| compound | space group | system | theory | remark | result | experiment |
|---|---|---|---|---|---|---|
| K2MnPI | Ima2 | neutral K interstitial, 30-atom cell, from the pure elements | GGA-PBE | not the ground state | formation energy -0.02 eV | - |
| orthorhombic ordered Hf<sub>0.5</sub>Ti<sub>0.5</sub>O<sub>2</sub> | Pmma | (100)-oriented surface, film 5.9 angstroms in thickness | GGA-PBE | - | ionization potential 6.52 eV | - |
| cubic Laves phase Al<sub>2</sub>Sr | - | - | vdW-DF-cx | doubtful: the average over energy may be far from the value at the Fermi level itself, and can even change the other way | density of states within about 0.4 eV of the Fermi level 0.552 states/eV per atom | - |
| trigonal ordered MoS<sub>1.5</sub>Se<sub>0.5</sub> | P3m1 | neutral native sulfur interstitial, 24-atom supercell, referenced to the pure elements | PBE+D3(BJ) | - | formation energy 2.67 eV | - |
| MnFe3 | Cmmm | - | MEAM (force field) | without LO-TO splitting | highest zone-center phonon 272 cm-1 | - |
| tetragonal Li<sub>2</sub>CaSiO<sub>4</sub> (lithium calcium silicate) | I-42m | (100)-oriented surface, film 7.5 angstroms in thickness | BLYP+D3(BJ) | - | electron affinity 2.92 eV | - |
| hexagonal CdSc<sub>3</sub> | P6<sub>3</sub>/mmc | (0001)-oriented surface, film 15.6 angstroms in thickness | GGA-PBE | - | density of states within about 0.2 eV of the Fermi level 1.709 states/eV per atom | - |
| rhombohedral ordered Si<sub>0.5</sub>Ge<sub>0.5</sub> | R3m | - | GGA-PBE | - | formation energy 0.02 eV/atom | - |
| hexagonal MoNbS<sub>2</sub>Se<sub>2</sub> | P-6m2 | bismuth on the selenium site, 1 of 8 replaced | PBE+D3(BJ) | - | lattice constant a 3.231 Å; lattice constant c 12.83 Å; mean distance from the doped site to its 3 nearest neighbours 3.038 Å; change in volume per atom 1.085 % | - |
| trigonal CGeSiSn | P3m1 | - | GGA-PBEsol | - | lattice constant a 3.705 Å; lattice constant c 6.173 Å; density 5.237 g/cm³; mean distance to the nearest neighbour 2.100 Å; shortest distance between two atoms 1.906 Å | - |
| defect chalcopyrite zinc gallium telluride | - | - | GGA-PBE | - | lattice constant a 6.059 Å; lattice constant c 12.02 Å | a = 5.937, c = 11.87 Å (defect chalcopyrite, 298 K, structure assignment uncertain) |
| triclinic NbS<sub>8</sub>SnTi<sub>2</sub> | P-1 | - | LDA | doubtful | density of states within about 0.4 eV of the Fermi level 0.338 states/eV per atom | - |